Computed values

Formula	System	Method	Remark	Em of the Cu self-interstitial along [-101] [eV]	Em of the Cu self-interstitial along [1-21] [eV]
Cu self-diffusion along the coincidence interface of Cu(111) with N-terminated TiN(111)	matched at 4:3 surface cells, rotated by 30°, TiN strained by -2.4% and -2.4%	GGA-PBEsol	the same calculation in r2SCAN missed its lab check; an idealized interface; may depend on the cell's width	0.51	0.51